Computed values

crystal	symmetry	functional	result
Cs2PuI2Cl4	C2/m, no. 12	r²SCAN+U	I 5p-band center vs. VBM (occupied states) -0.62 eV; 3p-projected electron count per Cl site in the occupied bands 5.4; Cl 3p-band center vs. VBM (occupied states) -1.97 eV
ScZr3In4	P4/mmm	r2SCAN	R(450 nm) 47 %; R(550 nm) 46 %; R(633 nm) 47 %; R(650 nm) 48 %
Cs4CeF7	C2/m, no. 12	HSE06	highest Ce on-site moment magnitude within atom-centered spheres 0.93 Bohr magnetons
Lu5Tc2O12	C2/m, no. 12	r2SCAN	valence band edge splitting ΔEv between spin channels 0.07 eV; conduction band edge splitting ΔEc between spin channels 0.45 eV
SrTaO2N	Cc, no. 9	r2SCAN	mean atoms-in-molecules (AIM) charge on Sr 1.60 e; mean atoms-in-molecules (AIM) charge on Ta 2.82 e; mean atoms-in-molecules (AIM) charge on O -1.38 e; mean atoms-in-molecules (AIM) charge on N -1.66 e
SrNbIr2Al	I-4m2	r2SCAN	bulk resistivity times mean free path along the axis where the product is largest 16.8 ×10⁻¹⁶ Ω m²
MgPdAu	P6_3/mmc, no. 194	r2SCAN	real part ε1 of the complex permittivity for 633 nm light -8.4; absorptive part ε2 of the complex permittivity for 633 nm light 12
Sb2S3	P21/m	r²SCAN+rVV10	mh* along b 0.17 mₑ; hole band mass in a direction inclined at 13° to [100] 0.77 mₑ; mh at 13° to the (001) plane normal 3.2 mₑ